First-principles data

## c-boron nitride, B-site Mn, charge -1, spin 5/2, about Td symmetry, nucleus: B with 4 N at 1.56 to 1.57 Å, 4.44 Å from the atom with the most spin, mean of 12 alike
DD-PBE0 on HSE06 geometries results
isotropic hyperfine parameter a for ¹¹B: -0.02 MHz
dipolar hyperfine coupling T of ¹¹B (A∥ = a_iso + 2T): 0.28 MHz
CQ(¹¹B): 0.07 MHz
local spin population from Voronoi analysis: 0.000 electrons